Computed values

At the r2SCAN on HSE06 geometries level, Y on Hf's site next to Zr on Hf's site in HfO2 [Pca21] (charge 0, spin 1/2, about C1 symmetry, nucleus: Hf with 7 O at 2.03 to 2.25 Å, 2.25 Å from the atom with the most spin) (remark: the electron may be partly the host's own) shows a spin-up minus spin-down electron count in the atom's Voronoi cell of -0.005 electrons. At the DD-PBE0 on HSE06 geometries level, the complex formed by a substitutional W impurity at the Hf site and a substitutional Al impurity at the Zr site in ordered Hf0.5Zr0.5O2 [Pc] (polar orthorhombic phase, Hf and Zr in alternate (001) planes, charge -2, spin 3/2, about C1 symmetry, nucleus: Zr with 7 O at 2.05 to 2.24 Å, 3.42 Å from the atom with the most spin) shows a spin-up minus spin-down electron count in the atom's Voronoi cell of 0.009 electrons.